Simulation summary

Compound & Space group & Functional & Result \\
\hline
PdGe2 & Pnnm & r2SCAN & density 7.92 g/cm³; energy relative to competing phases 103 meV per atom; atomization energy per atom 4.13 eV per atom; total density of states (TDOS) at E$_F$ 0.34 per eV per atom \\
YMn3GaGe & P-6m2 & r2SCAN & density 6.20 g/cm³; atomization energy per atom 3.78 eV per atom; total density of states (TDOS) at E$_F$ 0.479 per eV per atom \\